Computed values

- niobium diboride (NbB₂) [P6/mmm, hexagonal], tantalum diffusing by the vacancy mechanism, on the Nb sublattice, in a pair with one Nb vacancy: PBEsol on r2SCAN geometries (remark: the same calculation in r2SCAN missed its lab check) extrinsic diffusion activation energy (fixed vacancy concentration) 6.49 eV
- uncoated NiAl(110) substrate, ordered monolayer of the thiol C6H6S (R-SH → RS* + ½ H2, R = phenyl), coverage 3.46 molecules nm⁻², 2 per surface cell: rev-vdW-DF2 (remark: this kind of calculation missed its lab check; such changes were mostly too negative) work function change upon coating -1.15 eV
- hexagonal lanthanum oxide [P-3m1, trigonal], defect pair of silicon incorporated on the lanthanum sublattice and fluorine incorporated on the oxygen sublattice, charge +1, spin 1/2, on the O site with 6 La at a mean 2.73 Å, about C1 symmetry, nucleus: La with 7 O at 2.40 to 2.86 Å, 3.8 Å from the atom with the most spin: HSE06 (remark: hardly checked against measurements for such a metal; this charge is never the stable one; the cell is far too small for this state; the orbital term is left out, and may be large; the isotropic part lacks core polarization) smallest-magnitude principal value of the HFC tensor A(¹³⁹La) 23.0 MHz, intermediate-magnitude principal value of the ¹³⁹La hyperfine tensor 24.4 MHz, eigenvalue of the ¹³⁹La hyperfine interaction tensor with the largest absolute value 55.5 MHz
- initially bare ZrN(100), after adsorbing 4.8 Br per nm², 0.84 nm² cell: r2SCAN+rVV10 (remark: from a provisional projection) mean ICOHP for Br-Zr pairs where the added Br binds to 1 Zr -4.72 eV, ICOBI_avg (Br–Zr) for added Br with 1 Br–Zr bonds 0.91
- gas-phase dissociative electron attachment e⁻ + P(iPr)3 → P(iPr)2 + iPr⁻: r2SCAN-D4//ωB97X-D3(BJ) (remark: not checked against measurements) thermochemical threshold at 0 K 2.82 eV
- aluminum nitride (AlN), defect pair of carbon incorporated on the nitrogen sublattice and boron incorporated on the aluminum sublattice, charge 0, spin 1/2, about C1 symmetry, nucleus: N with 4 Al at 1.87 to 1.90 Å, 3.04 Å from the atom with the most spin: r2SCAN on HSE06 geometries (remark: in a test radical the isotropic part was over 25% off the all-electron value) isotropic ¹⁴N hfcc 7.79 MHz, ¹⁴N anisotropic hyperfine constant b (A∥ = a + 2b) 2.92 MHz
- amorphous oxide of In and Ga in the atomic ratio 1:2, Ga atom (bonded to 5 O at 1.90 to 2.03 Å), defect-free, melt-quenched sample 5: HSE06 on r2SCAN geometries (remark: such values missed their lab check; a learned potential made the glass; the sign means little, as η is near 1) ⁷¹Ga C_Q 16.5 MHz
- reaction between CH₃C(O)OOH and SiF₃(Ge(SiH₃)₃) forming CH₃COOH and SiF₃(OGe(SiH₃)₃) in aqueous solution, 1 M undissociated species in pure water, implicit solvent only: LC-ωPBE-D3(BJ)/SMD//B3LYP-D4 (remark: checked against only a few measurements) free-energy change ΔG from reactants to products at 25 °C -438.6 kJ mol⁻¹
- clean GaAs(001)-β2(2×4), reaction Sb2(g) → Sb2* (adsorption of a growth species), 2.55 nm² cell: HSE06-D3(BJ)//r2SCAN+rVV10 (remark: not checked against measurements) energy of adsorption (negative when energetically favourable) -2.42 eV
- diamond cubic Si [Fd-3m], Au on Si's site next to interstitial Fe, charge 0, spin 3/2, about Cs symmetry: DD-PBE0 on HSE06 geometries total spin population on the Au atoms 0.01 electrons, total spin population on the Fe atoms 2.52 electrons, total spin population on the Si atoms 0.47 electrons
- clean (110) surface of tungsten, one impact of a neutral 50 eV Ar atom, off-normal angle 30°, line of incidence missing the top W by 0.55 Å and W at 2.1 Å below the top by 0.63 Å, substrate at 0 K, z measured downward from the highest host atom, z < 0 above: r2SCAN molecular dynamics (remark: one trajectory, not a mean) kinetic energy of the projectile at t = 0.8 fs 50.02 eV, kinetic energy of the projectile at t = 5 fs 49.99 eV, kinetic energy of the projectile at t = 9.2 fs 49.81 eV, kinetic energy of the projectile at t = 13.4 fs 49.25 eV, kinetic energy of the projectile at t = 17.6 fs 46.78 eV, kinetic energy of the projectile at t = 22.2 fs 26.79 eV
- clean Ge(111)-(2×2) with adatoms, reaction H2S(g) → SH* + H* (dissociative adsorption; SH goes to the Ge adatom and H to the Ge rest atom) at an adatom and the nearest rest atom (bare Ge and bare Ge), slab model with a 1.66 nm² lateral cell: r2SCAN+rVV10 d(S-Ge) of the new bond, product 2.26 Å, d(H-Ge) of the new bond, product 1.54 Å
- sapphire (alumina), defect pair of zirconium incorporated on the aluminum sublattice and carbon incorporated on the aluminum sublattice, charge -1, spin 1/2, about C1 symmetry, nucleus: Al with 6 O at 1.81 to 2.04 Å, 3.13 Å from the atom with the most spin: HSE06 (remark: this charge is never the stable one; the isotropic part lacks core polarization) smallest-magnitude principal component of A(²⁷Al) 15.9 MHz, intermediate-magnitude principal value of the ²⁷Al hyperfine tensor 16.0 MHz, principal ²⁷Al hyperfine coupling of largest magnitude 21.2 MHz
- CH₃OH on CO/Ru(0001) at a precoverage of 5.9 CO/nm², slab area 1.02 × 10⁻¹⁴ cm² per cell: r2SCAN+rVV10//rev-vdW-DF2 (remark: the same calculation in rev-vdW-DF2 missed its lab check on clean surfaces) energy of adsorption (negative = exothermic) -1.21 eV, change in adsorption energy relative to the clean surface (positive = weaker binding) -0.30 eV
- zirconium disilicide (ZrSi₂) [Cmcm, orthorhombic], carbon trapped by the zirconium vacancy: PBEsol on rescaled r2SCAN geometries (remark: not checked against measurements) log10 of the vacancy-to-host-atom ratio at which half of the carbon is trapped at 100 °C -15.8, log10 of the vacancy-to-host-atom ratio at which half of the carbon is trapped at 400 °C -9.1, log10 of the vacancy-to-host-atom ratio at which half of the carbon is trapped at 800 °C -5.9
- gaseous Nb(O)HEt2, name: diethylhydridooxoniobium: ωB97M-V without VV10//ωB97X-D3(BJ) magnitude of the dipole moment 2.90 D
- monoclinic hafnium oxide [P2₁/c, monoclinic], defect pair of tantalum incorporated on the hafnium sublattice and scandium incorporated on the hafnium sublattice, charge -1, spin 1/2, about C1 symmetry, nucleus: O with 3 Hf at 2.13 to 2.25 Å and 1 Ta at 2.18 Å, 2.18 Å from the atom with the most spin: HSE06 isotropic hyperfine interaction with the oxygen-17 nucleus 0.58 MHz, ¹⁷O anisotropic HFCC A_aniso (A∥ = A_iso + 2A_aniso) -4.26 MHz, Voronoi spin population of the atom 0.042 electrons, PAW-sphere p spin population of the atom 0.009 electrons
- amorphous multicomponent oxide with In, Ga and Zn cations in a mole ratio of 3:2:1, In atom (bonded to 5 O; 3.12 Å from the defect) at interstitial H (charge +1; as a hydroxyl; nearest metals Zn at 2.4 Å, Ga at 2.5 Å, Zn at 2.5 Å, In at 2.9 Å and In at 3.1 Å): HSE06 on r2SCAN geometries (remark: such values missed their lab check, which had only other elements; a learned potential made the glass) indium-115 quadrupolar coupling C_Q 155 MHz
- O-vacancy defect near the interface between Si₄O₅N₂ and Si(001), 4.7 Å into the amorphous Si4O5N2 from interface 1, total charge 0, reaction: among the atoms of Si-Si + HF, a step that breaks F-H and forms Si-H and Si-F: r2SCAN + transition-state theory with a kT/h prefactor (remark: one path at one site in one model; a more direct path may be much lower; may include a change elsewhere in the stack; the products have a lower arrangement; not checked against measurements) log10(k_reverse [s⁻¹]) at 125 °C, incl. ZPE -39.0, log10(k_reverse [s⁻¹]) at 400 °C, incl. ZPE -17.5
- monoclinic ZrO2 [P21/c], La on Zr's site next to Nb on Zr's site, charge -1, spin 1/2, about C1 symmetry, nucleus: La with 7 O at 2.27 to 2.45 Å, part of the defect, 3.37 Å from the atom with the most spin: HSE06 (remark: hardly checked against measurements for such a metal; the isotropic part lacks core polarization) ¹³⁹La Fermi contact hyperfine coupling 2.47 MHz, anisotropic HF constant b of ¹³⁹La (defined by A∥ = a + 2b) 0.59 MHz
- AlI3 adsorbed on Al-terminated γ-TiAl(110) precovered with 7.3 Br per nm², 1.37 nm² cell: rev-vdW-DF2 (remark: the surface itself rearranges; an adsorbed state may be short-lived; it may split as it lands; the layer has a lower arrangement that the search missed; may include a further rebuilding of the surface) d_min(I–Al), adsorbate I to surface Al 2.81 Å, longest Al–I bond in the adsorbed species 2.68 Å
- orthorhombic (Pca2_1) Hf₀.₅Zr₀.₅O₂(111) ferroelectric capacitor with Ru(0001) electrodes at zero bias, 6 cation planes thick, ordered alloy, hcp Ru strained to fit the film, abrupt single-domain model, polarization counted from cubic fluorite, with Mo in place of all the outermost cations and 1 O added for each outermost cation at its top interface: PBEsol on r2SCAN+rVV10 geometries (remark: not checked against measurements) energy difference between the two polarisation directions (upward minus downward) -0.64 J/m^2
- α-cristobalite SiO2(101) with 2.4 OSiMe3 and 2.4 OH per nm², surface O atom (bonded to H and Si, and to Si of the adsorbate; 3.2 Å below the adsorbate-free surface's top heavy atom) beside intact adsorbed SiF2, coverage 0.61 per nm²: r2SCAN ΔSCF on r2SCAN+rVV10 geometries (remark: its lab check passed, but had no case like this; one of several forms of this termination; at best metastable, as a reacted form is lower) O 1s binding energy (referenced to the vacuum level of the adsorbate-free surface, calibrated to one measured line) 538.96 eV, O 1s BE shift from the substrate signal 1.70 eV, initial-state term of ΔEB(O 1s) relative to the substrate line 1.64 eV, final-state contribution to the O 1s core-level shift relative to the substrate peak 0.06 eV
- the reaction Ni(CH2CHCH2)(Cp)* → Ni(cyclo[CCHCHCHCH])(CH2CHCH2)* + H* on Ni-terminated δ-Ni2Si(100) (axes b < a < c) precovered with 7.6 H per nm², 1.05 nm² cell: RPBE//rev-vdW-DF2 (remark: the layer rearranges into a higher form than its reference, and a lower one may exist; an adsorbate's ring lies on the surface, and has nearly left its metal; DFT didn't follow the whole path; the reactant is unbound in this method, so this means little) activation energy (Ea) relative to the adsorbed reactant state 1.29 eV
- interstitial H near the Si₃N₄/Si(111) interface, z = 3.1 Å into a-Si₃N₄ (z = 0 at interface 2), nearest bonded atoms 2 Si at q = +1 and 1 Si at q = -1: r2SCAN (remark: one site in one model; includes a wider rearrangement of the stack; the H stays a proton, with its electrons on the stack's own atoms; not converged with the cell's size; its depth differs with its charge; the same calculation in HSE06 missed its lab check) effective correlation energy U_eff at charge state 0 -0.83 eV
- solid Ti(C9H20N3)2Cl2 (C9H20N3 has SMILES CCN=C([N-]C(C)(C)C)N(C)C), hypothetical molecular crystal isostructural with the Zr analogue, space group P21/c, 4 f.u. per primitive cell, ordered approximation to a disordered crystal: r2SCAN-D4//rev-vdW-DF2 (remark: the same calculation in rev-vdW-DF2 missed its lab check on differences between like compounds) energy of sublimation in the static-lattice approximation 146.4 kJ mol⁻¹, subl. enthalpy (298 K, ΔE_static − 2RT approximation) 141.4 kJ mol⁻¹, dispersion component (D4) of the static energy of sublimation 87.1 kJ mol⁻¹
- tungsten on the gallium site near the interface of a-HfO₂ on a-InGa₃Zn₂O₈, z = 0.9 Å into a-InGa₃Zn₂O₈ (z = 0 at interface 2), bonding neighbors: 4 O: HISS (remark: one site in one model; one charge is only metastable; the glass itself may hold the carrier; includes a wider rearrangement of the stack) Et − Ev (+2/+1), a-InGa₃Zn₂O₈ 4.42 eV, Et − Ev (+2/0), a-InGa₃Zn₂O₈ 4.10 eV
- Y,Gd-codoped t-ZrO₂ (P42/nmc) with 3.12% Y and 3.12% Gd on the cation sublattice and 1.56% of O sites vacant for charge compensation, no applied stress, one SQS realization with cell contents Zr₃₀YGdO₆₃: r2SCAN+rVV10 (remark: not checked against measurements) VRH bulk modulus 193 GPa, VRH shear modulus 77 GPa
- the reaction Mo(CH2CHCH2)Cp(CO)2* → MoCp(CO)2* + CH2CHCH2* on Mo(321) precovered with 1.8 CH2CHCH2 per nm², 1.67 nm² cell: harmonic transition-state theory on RPBE//rev-vdW-DF2 (remark: the layer rearranges into a higher form than its reference, and a lower one may exist; an adsorbate's ring lies on the surface, and has nearly left its metal; the barrier may be far too high, as the path may not begin at the reactant's lowest pose; the search may have missed a lower arrangement of the layer; the saddle is mainly another motion than the bond's breaking; may be too fast, as any rise to the separated fragments isn't counted) log10 of the forward rate constant in s⁻¹ at 200 °C 5.1, log10 of the forward rate constant in s⁻¹ at 300 °C 6.6, log10 of the forward rate constant in s⁻¹ at 400 °C 7.6
- Rh thermal ALD on Rh(100) with Rh(CH₂CHCH₂)₃ as the precursor and H₂O as the co-reactant, doses: 10 Pa for 2 s then 100 Pa for 10 s, with 5 s purges: a mean-field microkinetic model on RPBE//rev-vdW-DF2 (worse than guessing on published processes) (remark: this model missed its lab check; the precursor already loosens a ligand as it lands; the model has no sink for the precursor's carbon, so any that stays limits growth; saturation is unsure, as dense layers rebuild the surface) T_low of the atomic layer deposition window, scanned from 50 to 400 °C 300 °C
- CH₂CHCH₂* on Si-terminated NiSi₂(111) precovered with 7.8 Si*/nm², slab area 1.15 × 10⁻¹⁴ cm² per cell: RPBE//rev-vdW-DF2 (remark: the same calculation in rev-vdW-DF2 missed its lab check on clean surfaces; the surface itself rearranges) ΔEf [CH₄(g)/H₂(g) reference] 2.94 eV, change in adsorption energy relative to the clean surface (positive = weaker binding) -0.23 eV
- iridium (Ir) [Fm-3m, cubic], Br randomly substituted for Ir, concentration of 5.8 per 100 host sites, no thermal vibrations, isotropic average: PBEsol + Kubo-Greenwood ρ0 28.3 μΩ·cm, ρ_res/c (c = defect concentration) 4.9 μΩ cm per % of sites